When a surface Ge atom (bonded to 3 Ge, and to O of the adsorbate; 0.6 Å below the adsorbate-free surface's top heavy atom) beside the adsorbed product of the step AlMe2(OiPr) → AlMe(OiPr)* + Me* on bare Ge(100), with buckled dimers (p(2×2)) (coverage 0.78 per nm²) is calculated with r2SCAN+rVV10 (remark: the product may have lower forms), the Ge-Ge bond length (min) is 2.48 Å, the longest Ge–Ge bond is 2.56 Å and the Ge–O bond length to the adsorbate is 2.03 Å.